Computed values

Task: estimate the DFT-HSE06 result for an O vacancy holding one H (charge 0; as H on metal; the missing O was bonded to 3 Ga; nearest metals Ga at 1.7 Å, Ga at 1.8 Å, Ga at 2.4 Å, Ga at 3.0 Å and Ga at 3.2 Å) in amorphous-phase Ga2O3 (remark: not checked against measurements; a learned potential made the glass).
Answer: energy relative to the average of the two neighboring charge states (positive if this form is never stable) 1.54 eV

Q: What does DFT-HSE06 give for an O vacancy (charge +1; the missing O was bonded to 2 In, 1 Ga and 1 Zn; nearest metals In at 1.9 Å, Zn at 2.2 Å, Ga at 2.3 Å, In at 2.8 Å and Zn at 3.7 Å) in a-In–Ga–Zn–O with cation ratio In:Ga:Zn = 2:1:3 (remark: not checked against measurements; a learned potential made the glass)?
A: The energy relative to the average of the two neighboring charge states (positive if this form is never stable) is 1.02 eV.

Task: estimate the DFT-HSE06 result for an O vacancy holding one H (charge 0; as H on metal; the missing O was bonded to 3 Ga; nearest metals Ga at 1.9 Å, Ga at 1.9 Å, Ga at 2.5 Å, Ga at 3.3 Å and Ga at 3.3 Å) in a-In–Ga–Zn–O with cation ratio In:Ga:Zn = 1:3:2 (remark: not checked against measurements; a learned potential made the glass).
Answer: energy relative to the average of the two neighboring charge states (positive if this form is never stable) 0.73 eV

Task: estimate the DFT-HSE06 result for an O vacancy (charge +1; the missing O was bonded to 2 In and 2 Zn; nearest metals Zn at 1.9 Å, Zn at 2.0 Å, In at 2.4 Å, In at 2.5 Å and Ga at 3.3 Å) in amorphous In-Ga-Zn oxide (In:Ga:Zn = 2:1:1) (remark: not checked against measurements; a learned potential made the glass; it may ionize in a larger cell).
Answer: energy relative to the average of the two neighboring charge states (positive if this form is never stable) 0.31 eV